First-principles data

## rhombohedral ordered RuGe0.25Si0.75 (R3), -1.5% biaxial strain in the (0001) plane
r2SCAN meta-GGA results
lattice strain Δd/d0 of the (0001) planes: 0.973 %

## orthorhombic AgAuCr (Cmcm)
DFT (PBE) results
volume per atom: 17.1 A^3/atom

## La2YAlO6 (R-3)
DFT (PBE) results
mass density: 6.108 g/cc
mean nearest-neighbour (NN) spacing: 2.068 Å
unit-cell edge length a: 5.795 Å
lattice parameter c: 13.73 Å
average distance from the Y site to its 6 nearest neighbors: 2.234 Å

## trigonal In3P2Sb (P3m1)
AM05 results
volume per atom: 28.9 A^3/atom

## rhombohedral Ag2NbO6Ta (R-3)
r2SCAN meta-GGA results
E_form: -2.15 eV atom⁻¹

## Ta3Nb3Si4 (Amm2)
r2SCAN meta-GGA results
volume per atom: 15.8 A^3/atom

## hexagonal Al9BaNi2 (P6/mmm)
DFT (PBE) results
E_form: -0.37 eV atom⁻¹

## B3 BeSe, +1% uniaxial strain along [110]
HSE06@PBE results
computed direct band gap: 5.360 eV
expt.: unstrained BeSe (zincblende, F-43m): smallest direct gap = 5.5 eV (direct gap at zone centre)

## hexagonal FGa2Sb (P-6m2)
rev-vdW-DF2 results
density of states N(E) averaged over approximately EF ± 0.2 eV: 0.205 states/eV per atom

## trigonal Ga8N5P3 (P3m1)
SevenNet-0 (machine-learned potential) results
remark: doubtful: it includes the strain energy of another functional's geometry
E_form: 0.02 eV atom⁻¹

## orthorhombic KO6Ru2Sc (Amm2), on the lattice of KScHf2O6
DFT (PBE) results
density of states N(E) averaged over approximately EF ± 0.2 eV: 0.613 states/eV per atom
spin polarisation in the vicinity of the Fermi level: 5.74 %
largest local magnetic moment (spin contribution): 1.031 μB

## PtNi5 (Cmmm), spins ferromagnetic
DFT (PBEsol) results
volume per atom: 11.4 A^3/atom

## tetragonal Al2NP (P-4m2)
DFT (PBE) results
lowest zone-center optical phonon frequency (negative if imaginary): 211.3 1/cm

## rhombohedral ordered Si0.5Ge0.5 (R-3m)
Tersoff (force field) results
lowest zone-center optical phonon frequency (negative if imaginary): 142.6 1/cm

## In3Ga (Cmmm), at 3 GPa
DFT-LDA results
remark: doubtful
mean magnitude of the group velocity on the Fermi surface: 11.35 10⁵ m/s

## NbRu2Ti (Fm-3m)
DFT-LDA results
remark: doubtful
density of states N(E) averaged over approximately EF ± 0.2 eV: 0.894 states/eV per atom

## Mg4ZrHfO8 (C2/m)
SevenNet-l3i5 (machine-learned potential) results
remark: without LO-TO splitting
maximum zone-center phonon frequency (no LO-TO splitting): 642 1/cm

## rhombohedral LaO6RuSr2 (R-3)
DFT (PBEsol) results
remark: not the ground state
E_form: -2.43 eV atom⁻¹

## monoclinic ordered Zr0.5Ti0.5Cl4 (P2)
DFT-LDA results
computed E_gap: 2.37 eV

## orthorhombic LuSnZn (Ima2)
r2SCAN meta-GGA results
remark: doubtful: it includes the strain energy of another functional's geometry
E_form: -0.41 eV atom⁻¹

## Ge5S4Se (I4/mmm)
DFT-LDA results
mass density: 4.952 g/cc
mean nearest-neighbour (NN) spacing: 2.624 Å
unit-cell edge length a: 3.784 Å
lattice parameter c: 26.72 Å
average distance from the Ge site to its 6 nearest neighbors: 2.674 Å

## orthorhombic O4RuTi (Pmn21)
DFT (PBE) results
computed E_gap: 0.00 eV

## CaIrO3-type Ga2O3
DFT (PBEsol) results
lowest zone-center optical phonon frequency (negative if imaginary): -52.13 1/cm
one-third of the trace of the high-frequency dielectric tensor: 5.106
directionally averaged long-wavelength refractive index: 2.260
expt.: Ga2O3 (C2/m): electronic permittivity = 3.7 (square of refractive index), refractive index = 1.93

## monoclinic CrN3Ti2 (C2/c)
MACE-MPA-0 (machine-learned potential) results
polycrystalline shear modulus in the Voigt-Reuss-Hill approximation: 122.1 GPa
aggregate Young's modulus Y (VRH): 311.8 GPa
highest zone-center phonon frequency of the computed cell: 545.0 1/cm
ΔE vs. C2/m order: -15.26 meV per atom
ν_VRH: 0.277
polycrystalline P-wave velocity: 8.277 km/s